Calculated properties

Task: estimate the DFT-r2SCAN result for cleavage through a sheet of Hf on Ru sites in the (0001) plane of Ru (space group P63/mmc) (3.95 Hf per nm² or 1 per 4 primitive cells of the plane, neutral cell, cut between atomic planes 2.13 Å apart).
Answer: cleavage stress σ at an opening of 0.25 Å (unrelaxed) 28.9 GPa, cleavage stress σ at an opening of 0.45 Å (unrelaxed) 35.8 GPa, cleavage stress σ at an opening of 0.57 Å (unrelaxed) 36.6 GPa, cleavage stress σ at an opening of 0.65 Å (unrelaxed) 36.2 GPa, cleavage stress σ at an opening of 0.9 Å (unrelaxed) 32.5 GPa and cleavage stress σ at an opening of 1.4 Å (unrelaxed) 21.1 GPa